Simulation summary

ZrSnNa<sub>2</sub>Te<sub>4</sub> (P2/m) was studied in PET-OMAD-S (machine-learned potential), where its Voigt–Reuss–Hill shear modulus equals 16.96 GPa, its modulus of elasticity (Hill average) equals 42.52 GPa, its isotropic Poisson ratio (VRH) equals 0.254, its polycrystalline longitudinal sound velocity equals 3.099 km/s, its transverse wave speed c<sub>T</sub> in a polycrystalline solid equals 1.779 km/s and its θ<sub>D</sub>^el equals 190.0 K.
Within PBEsol, AgCd2InSe4 (Cm) is found to have a Voigt–Reuss–Hill shear modulus of 14.14 GPa, a modulus of elasticity (Hill average) of 38.73 GPa, an isotropic Poisson ratio (VRH) of 0.369, a polycrystalline longitudinal sound velocity of 3.456 km/s, a transverse wave speed c<sub>T</sub> in a polycrystalline solid of 1.572 km/s and a θ<sub>D</sub>^el of 174.4 K.
ZrCuSn (P-6m2) was studied in PET-OMat-S (machine-learned potential), where its Voigt–Reuss–Hill shear modulus equals 58.23 GPa, its modulus of elasticity (Hill average) equals 147.7 GPa, its ΔE (vs. P63mc phase) equals 26.96 meV per atom, its isotropic Poisson ratio (VRH) equals 0.268, its polycrystalline longitudinal sound velocity equals 4.814 km/s and its transverse wave speed c<sub>T</sub> in a polycrystalline solid equals 2.710 km/s.
Within PET-OMat-S (machine-learned potential), Al<sub>3</sub>Ga<sub>2</sub>In<sub>2</sub>As<sub>7</sub> (R3m) is found to have a Voigt–Reuss–Hill shear modulus of 33.14 GPa, a modulus of elasticity (Hill average) of 83.62 GPa, a stiffness matrix element C11 of 107.8 GPa, a stiffness matrix element C12 of 36.85 GPa, a stiffness matrix element C13 of 29.31 GPa and a stiffness matrix element C33 of 120.0 GPa.
BiLuAg<sub>2</sub>Te<sub>4</sub> (P2/m) was studied in PBEsol, where its Voigt–Reuss–Hill shear modulus equals 20.24 GPa, its modulus of elasticity (Hill average) equals 54.50 GPa, its highest Γ-point phonon frequency of the simulation cell equals 128.5 cm-1, its isotropic Poisson ratio (VRH) equals 0.346, its polycrystalline longitudinal sound velocity equals 3.210 km/s and its transverse wave speed c<sub>T</sub> in a polycrystalline solid equals 1.557 km/s.
Within MACE-MPA-0 (machine-learned potential), Sr5ZnO6 (C2/m) is found to have a Voigt–Reuss–Hill shear modulus of 44.63 GPa, a modulus of elasticity (Hill average) of 110.9 GPa, an isotropic Poisson ratio (VRH) of 0.242, a polycrystalline longitudinal sound velocity of 5.111 km/s, a transverse wave speed c<sub>T</sub> in a polycrystalline solid of 2.980 km/s and a θ<sub>D</sub>^el of 386.5 K.
Within HSE06, Mo<sub>3</sub>CrZrTa (R3m) is found to have a Voigt–Reuss–Hill shear modulus of 75.77 GPa, a modulus of elasticity (Hill average) of 204.9 GPa, a stiffness matrix element C11 of 347.8 GPa, a stiffness matrix element C12 of 177.3 GPa, a stiffness matrix element C13 of 173.4 GPa and a stiffness matrix element C33 of 336.6 GPa.
Within PET-MAD-S 1.6 (machine-learned potential), Sr<sub>2</sub>TeH<sub>2</sub> (I4/mmm) is found to have a Voigt–Reuss–Hill shear modulus of 26.44 GPa, a modulus of elasticity (Hill average) of 64.13 GPa, a stiffness matrix element C11 of 98.56 GPa, a stiffness matrix element C12 of 7.49 GPa, a stiffness matrix element C13 of 17.87 GPa and a stiffness matrix element C33 of 57.63 GPa.
Al<sub>2</sub>Mg<sub>6</sub>N (Fm-3m) was studied in PET-OMat-S (machine-learned potential), where its Voigt–Reuss–Hill shear modulus equals 33.78 GPa, its modulus of elasticity (Hill average) equals 84.02 GPa, its stiffness matrix element C11 equals 89.49 GPa, its stiffness matrix element C12 equals 37.24 GPa, its stiffness matrix element C44 equals 40.11 GPa and its isotropic Poisson ratio (VRH) equals 0.244.
AgBGeO<sub>4</sub> (I-4) was studied in PET-OMAD-S (machine-learned potential), where its Voigt–Reuss–Hill shear modulus equals 41.69 GPa, its modulus of elasticity (Hill average) equals 110.2 GPa, its stiffness matrix element C11 equals 165.8 GPa, its stiffness matrix element C12 equals 76.75 GPa, its stiffness matrix element C13 equals 81.88 GPa and its stiffness matrix element C33 equals 122.2 GPa.
Within PET-OMat-S (machine-learned potential), CuCo<sub>2</sub>Y<sub>2</sub> (Immm) is found to have a Voigt–Reuss–Hill shear modulus of 27.51 GPa, a modulus of elasticity (Hill average) of 75.05 GPa, an isotropic Poisson ratio (VRH) of 0.364, a polycrystalline longitudinal sound velocity of 4.373 km/s, a transverse wave speed c<sub>T</sub> in a polycrystalline solid of 2.023 km/s and a θ<sub>D</sub>^el of 260.1 K.
TiWSi<sub>2</sub> (P4mm) was studied in PET-OMAD-S (machine-learned potential), where its Voigt–Reuss–Hill shear modulus equals 93.67 GPa, its modulus of elasticity (Hill average) equals 239.8 GPa, its stiffness matrix element C11 equals 257.4 GPa, its stiffness matrix element C12 equals 133.8 GPa, its stiffness matrix element C13 equals 125.3 GPa and its stiffness matrix element C33 equals 364.4 GPa.
Ba<sub>2</sub>TeCl<sub>2</sub> (P-3m1) was studied in PET-OMat-S (machine-learned potential), where its Voigt–Reuss–Hill shear modulus equals 12.65 GPa, its modulus of elasticity (Hill average) equals 33.01 GPa, its stiffness matrix element C11 equals 43.88 GPa, its stiffness matrix element C12 equals 21.22 GPa, its stiffness matrix element C13 equals 21.56 GPa and its stiffness matrix element C33 equals 37.98 GPa.
Ti2CAs (R3m) was studied in PET-MAD-S 1.6 (machine-learned potential), where its Voigt–Reuss–Hill shear modulus equals 105.4 GPa, its modulus of elasticity (Hill average) equals 258.5 GPa, its stiffness matrix element C11 equals 265.2 GPa, its stiffness matrix element C12 equals 84.04 GPa, its stiffness matrix element C13 equals 112.1 GPa and its stiffness matrix element C33 equals 274.8 GPa.
Within PET-OMAD-S (machine-learned potential), Pb4CdSTe4 (R-3m) is found to have a Voigt–Reuss–Hill shear modulus of 16.56 GPa, a modulus of elasticity (Hill average) of 44.24 GPa, a stiffness matrix element C11 of 64.34 GPa, a stiffness matrix element C12 of 31.19 GPa, a stiffness matrix element C13 of 38.49 GPa and a stiffness matrix element C33 of 58.24 GPa.
Within PBEsol, Cs<sub>3</sub>SO<sub>4</sub>F (P-43m) is found to have a Voigt–Reuss–Hill shear modulus of 12.02 GPa, a modulus of elasticity (Hill average) of 31.37 GPa, a stiffness matrix element C11 of 42.66 GPa, a stiffness matrix element C12 of 18.83 GPa and a stiffness matrix element C44 of 12.09 GPa.
Sc3HfZr2Ni6 (C2/m) was studied in PET-OMat-S (machine-learned potential), where its Voigt–Reuss–Hill shear modulus equals 30.09 GPa, its modulus of elasticity (Hill average) equals 83.39 GPa, its isotropic Poisson ratio (VRH) equals 0.385, its polycrystalline longitudinal sound velocity equals 4.705 km/s, its transverse wave speed c<sub>T</sub> in a polycrystalline solid equals 2.032 km/s and its θ<sub>D</sub>^el equals 270.7 K.
Within PBEsol, Cu<sub>2</sub>KRbSe<sub>2</sub> (P-3m1) is found to have a Voigt–Reuss–Hill shear modulus of 24.36 GPa, a modulus of elasticity (Hill average) of 60.67 GPa, a stiffness matrix element C11 of 103.4 GPa, a stiffness matrix element C12 of 39.17 GPa and a stiffness matrix element C13 of 14.40 GPa.
ordered CuGa<sub>0.5</sub>Al<sub>1.5</sub> (P-4m2) was studied in MACE-MPA-0 (machine-learned potential), where its Voigt–Reuss–Hill shear modulus equals 43.79 GPa, its modulus of elasticity (Hill average) equals 113.5 GPa, its stiffness matrix element C11 equals 153.3 GPa, its stiffness matrix element C12 equals 56.52 GPa, its stiffness matrix element C13 equals 68.34 GPa and its stiffness matrix element C33 equals 141.9 GPa.
CdPb<sub>3</sub>Te<sub>4</sub> (Cmmm) was studied in PET-MAD-S 1.6 (machine-learned potential), where its Voigt–Reuss–Hill shear modulus equals 19.34 GPa, its modulus of elasticity (Hill average) equals 50.00 GPa, its isotropic Poisson ratio (VRH) equals 0.293, its polycrystalline longitudinal sound velocity equals 2.919 km/s, its transverse wave speed c<sub>T</sub> in a polycrystalline solid equals 1.580 km/s and its θ<sub>D</sub>^el equals 163.1 K.
Within PBEsol, Ga<sub>2</sub>In<sub>5</sub>P<sub>7</sub> (I-4m2) is found to have a Voigt–Reuss–Hill shear modulus of 36.31 GPa, a modulus of elasticity (Hill average) of 93.04 GPa, a stiffness matrix element C11 of 126.2 GPa, a stiffness matrix element C12 of 30.62 GPa and a stiffness matrix element C13 of 55.00 GPa.
Within PET-OMat-S (machine-learned potential), Sn<sub>2</sub>Ag<sub>2</sub>Ni (P-6m2) is found to have a Voigt–Reuss–Hill shear modulus of 32.82 GPa, a modulus of elasticity (Hill average) of 87.12 GPa, a stiffness matrix element C11 of 133.0 GPa, a stiffness matrix element C12 of 70.26 GPa, a stiffness matrix element C13 of 54.05 GPa and a stiffness matrix element C33 of 134.2 GPa.
HgCdPb<sub>4</sub>S<sub>4</sub>Se<sub>2</sub> (P1) was studied in PET-OMat-S (machine-learned potential), where its Voigt–Reuss–Hill shear modulus equals 11.66 GPa, its modulus of elasticity (Hill average) equals 29.69 GPa, its highest Γ-point phonon frequency of the simulation cell equals 249.0 cm-1, its E<sub>mix</sub> (ref. Pb<sub>2</sub>CdS<sub>2</sub>Se and Pb<sub>2</sub>HgS<sub>2</sub>Se, both Cm) equals 0.076 meV per atom, its isotropic Poisson ratio (VRH) equals 0.273 and its polycrystalline longitudinal sound velocity equals 2.304 km/s.
Within GFN1-xTB (tight binding), Ga<sub>6</sub>As<sub>5</sub>Sb (Pmm2) is found to have a Voigt–Reuss–Hill shear modulus of 27.93 GPa, a modulus of elasticity (Hill average) of 71.95 GPa, an isotropic Poisson ratio (VRH) of 0.288, a H<sub>V</sub> (empirical estimate) of 4.218 GPa, a polycrystalline longitudinal sound velocity of 4.295 km/s and a transverse wave speed c<sub>T</sub> in a polycrystalline solid of 2.344 km/s.